Calculated properties

When tungsten monohydride (WH) (space group P-3m1) is calculated with DFT (r2SCAN), the mean density of states in a window of roughly ±0.4 eV centred on E$_F$ is 0.351 states/eV per atom.

We ran HSE12s on the neutral V$_{\mathrm{Ir}}$ defect in ZrTaIr$_2$ (space group P4/mmm) (32 atoms per supercell) and found that its mean density of states in a window of roughly ±0.4 eV centred on E$_F$ is 0.540 states/eV per atom.

When Ti5Ga11 (space group P4mm) is calculated with r²SCAN+D3(BJ), the mean density of states in a window of roughly ±0.4 eV centred on E$_F$ is 0.365 states/eV per atom.

When 1T-platinum diselenide is calculated with rev-vdW-DF2 (remark: doubtful: the average over energy may be far from the value at the Fermi level itself, and can even change the other way), the mean density of states in a window of roughly ±0.4 eV centred on E$_F$ is 0.285 states/eV per atom.

We ran hybrid DFT (HSE06) on the neutral V$_{\mathrm{La}}$ defect (site 3 of 3) in La$_7$Ir$_3$ (space group P6$_3$mc) (40 atoms per supercell) and found that its mean density of states in a window of roughly ±0.4 eV centred on E$_F$ is 0.850 states/eV per atom.

When the Cd$_{\mathrm{Mg}}$ defect (site 3 of 3) in Mg$_5$In$_6$Ga (space group Immm) (doped with 20% cadmium) is calculated with hybrid DFT (HSE06), the mean density of states in a window of roughly ±0.4 eV centred on E$_F$ is 0.353 states/eV per atom.

We ran DFT (r2SCAN) on the Zn$_{\mathrm{Cu}}$ defect in Ni$_3$Cu (space group C2/m) (substituted fraction x = 1/9) and found that its mean density of states in a window of roughly ±0.4 eV centred on E$_F$ is 1.004 states/eV per atom, its spin polarization ratio near the Fermi energy is -67.75 % and its maximum local spin moment is 0.800 μ_B.

We ran DFT (r2SCAN) on Ti2Sn (space group Pnma) and found that its mean density of states in a window of roughly ±0.4 eV centred on E$_F$ is 0.935 states/eV per atom.

We ran hybrid DFT (HSE06) on Sc$_4$NiCu$_2$Ga (space group R-3m) and found that its mean density of states in a window of roughly ±0.4 eV centred on E$_F$ is 0.524 states/eV per atom.

When the Ga$_{\mathrm{Sn}}$ defect in Zr$_6$AuSn (space group Pm-3) (substituted fraction x = 1/4) is calculated with r²SCAN-L, the mean density of states in a window of roughly ±0.4 eV centred on E$_F$ is 0.884 states/eV per atom.

When FeCoPd$_4$Ni$_{10}$ (space group C2/m) is calculated with MVS, the mean density of states in a window of roughly ±0.4 eV centred on E$_F$ is 1.136 states/eV per atom, the spin polarization ratio near the Fermi energy is -73.57 % and the maximum local spin moment is 3.050 μ_B.

We ran DFT (r2SCAN) on the neutral Au$_{\mathrm{Pd}}$ defect in Pd$_2$Au$_3$In$_3$ (space group P31m) (24 atoms per supercell) and found that its mean density of states in a window of roughly ±0.4 eV centred on E$_F$ is 0.238 states/eV per atom.

When the Cd$_{\mathrm{Cu}}$ defect in ZrCo$_4$Cu (space group F-43m) (substituted fraction x = 1/4) is calculated with hybrid DFT (HSE06) (remark: doubtful: the cell isn't fully relaxed), the mean density of states in a window of roughly ±0.4 eV centred on E$_F$ is 0.409 states/eV per atom, the spin polarization ratio near the Fermi energy is -14.33 %, the total spin moment m$_s$ of the cell is 26.28 μ_B and the maximum local spin moment is 1.995 μ_B.

We ran DFT (PBEsol) on the Hf$_{\mathrm{Zr}}$ defect in Zr$_2$AuGe$_2$ (space group P4/mbm) (substituted fraction x = 1/12) and found that its mean density of states in a window of roughly ±0.4 eV centred on E$_F$ is 0.411 states/eV per atom.

We ran r²SCAN+SOC on Ti$_6$ZnAs$_2$ (space group P31m) and found that its mean density of states in a window of roughly ±0.4 eV centred on E$_F$ is 0.706 states/eV per atom.

We ran hybrid DFT (HSE06) on the Ti$_{\mathrm{V}}$ defect in VW (space group Pm-3m) (substituted fraction x = 1/16) and found that its mean density of states in a window of roughly ±0.4 eV centred on E$_F$ is 0.773 states/eV per atom.

We ran DFT (PBEsol) on the neutral V$_{\mathrm{In}}$ defect in CaAuAgIn (space group F-43m) (32 atoms per supercell) and found that its mean density of states in a window of roughly ±0.4 eV centred on E$_F$ is 0.367 states/eV per atom.

We ran r²SCAN+rVV10 on the Pd$_{\mathrm{Ni}}$ defect (site 3 of 3) in Pt$_6$Ni$_5$P (space group Immm) (doped with 20% palladium) and found that its mean density of states in a window of roughly ±0.4 eV centred on E$_F$ is 0.893 states/eV per atom, its spin polarization ratio near the Fermi energy is -53.21 %, its total spin moment m$_s$ of the cell is 4.995 μ_B and its maximum local spin moment is 1.036 μ_B.

We ran DFT (LDA) on the In$_{\mathrm{Zn}}$ defect in AgZnGa (space group I4mm) (substituted fraction x = 1/9) and found that its mean density of states in a window of roughly ±0.4 eV centred on E$_F$ is 0.250 states/eV per atom.

When the Cu$_{\mathrm{Zn}}$ defect in TiAu$_3$Zn$_2$ (space group P4/mmm) (substituted fraction x = 1/8) is calculated with r²SCAN+D3(BJ)-ATM, the mean density of states in a window of roughly ±0.4 eV centred on E$_F$ is 0.427 states/eV per atom, the spin polarization ratio near the Fermi energy is 14.96 %, the total spin moment m$_s$ of the cell is 4.144 μ_B and the maximum local spin moment is 0.864 μ_B.

We ran BEEF-vdW on Ge$_2$Si$_5$C (space group P3m1) and found that its mean density of states in a window of roughly ±0.4 eV centred on E$_F$ is 0.071 states/eV per atom.

When a neutral O interstitial in IrAg2CuAl4 (space group P3m1) (32-atom cell) is calculated with vdW-DF-C09, the mean density of states in a window of roughly ±0.4 eV centred on E$_F$ is 0.272 states/eV per atom.

When the Pd$_{\mathrm{Rh}}$ defect in Nb$_5$Ir$_4$Rh (space group P4/mmm) (substituted fraction x = 1/4) is calculated with DFT (PBEsol), the mean density of states in a window of roughly ±0.4 eV centred on E$_F$ is 0.796 states/eV per atom.

We ran DFT (r2SCAN) on the Nb$_{\mathrm{Zr}}$ defect in Zr$_2$V$_3$Mn (space group R-3m) (substituted fraction x = 1/8) and found that its mean density of states in a window of roughly ±0.4 eV centred on E$_F$ is 1.011 states/eV per atom.

We ran hybrid DFT (HSE06) on Hf substituting for Zr (7-fold site) in Zr5Ge4 (space group P63/mcm) (1 in 20) and found that its mean density of states in a window of roughly ±0.4 eV centred on E$_F$ is 0.390 states/eV per atom.

When Ru3Rh2Co5 (space group P3m1) is calculated with DFT (LDA) (remark: doubtful), the mean density of states in a window of roughly ±0.4 eV centred on E$_F$ is 1.236 states/eV per atom, the spin polarization ratio near the Fermi energy is -4.07 % and the maximum local spin moment is 1.589 μ_B.

We ran DFT (r2SCAN) on NbMoCr4 (space group F-43m) and found that its mean density of states in a window of roughly ±0.4 eV centred on E$_F$ is 1.204 states/eV per atom.

We ran AM05 on BaAgZn2Ga (space group C2) and found that its mean density of states in a window of roughly ±0.4 eV centred on E$_F$ is 0.507 states/eV per atom.

We ran DFT (PBEsol) on Zr substituting for Ga in Cr2GaC MAX phase (space group P63/mmc) (1 in 8) and found that its mean density of states in a window of roughly ±0.4 eV centred on E$_F$ is 0.841 states/eV per atom.

We ran hybrid DFT (HSE06) on the neutral V$_{\mathrm{Sb}}$ defect in Ti$_4$SiC$_2$Sb (space group P-6m2) (32 atoms per supercell) and found that its mean density of states in a window of roughly ±0.4 eV centred on E$_F$ is 0.388 states/eV per atom.

When the neutral Cu$_{\mathrm{i}}$ defect in Ca$_2$IrCuN (space group P4/mmm) (30 atoms per supercell) is calculated with DFT (PBEsol), the mean density of states in a window of roughly ±0.4 eV centred on E$_F$ is 0.359 states/eV per atom.

When the Al$_{\mathrm{Sn}}$ defect in Sn$_2$GeTe$_4$ (space group P-1) (substituted fraction x = 1/10) is calculated with DFT (r2SCAN), the mean density of states in a window of roughly ±0.4 eV centred on E$_F$ is 0.345 states/eV per atom.